DFT results

crystal, symmetry, method, remark, result
Mn2Fe2GaGe, P3m1, r²SCAN, the magnetic order is undecided, magnetic moment per atom 0.47 μ_B/atom
NaSrOsTcO6, R3, r²SCAN, -, modulus of rigidity 74 GPa; Young's modulus (Y) 195 GPa
K₂C₂N₈·2H₂O, P2₁/c, HSE06, -, calculated bandgap energy 5.46 eV
Cu2Ti2O5, P2, r²SCAN, -, V/N 12.0 Å³/atom
ZrHfNi₂S₆, P-3m1, r2SCAN+rVV10, -, ΔHf -1.22 eV per atom
GaZnLiN₂, P6₃mc, r²SCAN, -, magnetic moment per atom 0.00 μ_B/atom
RuCaBa₂Sb₃, P1, r²SCAN, -, ΔHf -0.95 eV per atom
NbTi₄N₄, I4/m, r²SCAN, -, crystal density 5.89 g/cm^3; energy relative to the most stable decomposition products 31 meV per atom; atomisation energy per atom 6.63 eV per atom; DOS(EF) 0.43 per eV per atom